ZrAl4C4 [P-3m1] by DFT (r2SCAN) => ΔHf -0.39 eV/atom
orthorhombic CuS [Cmcm] by DFT (r2SCAN) => ΔHf -0.28 eV/atom; vs observed: CuS (hexagonal, P63/mmc): formation enthalpy = -53 kJ/mol
RbScCr2O8 [C2/m] by DFT (r2SCAN) => ΔHf -2.37 eV/atom
Sr₂TiO(AsO₄)₂ [Cc] by DFT (r2SCAN) => ΔHf -2.52 eV/atom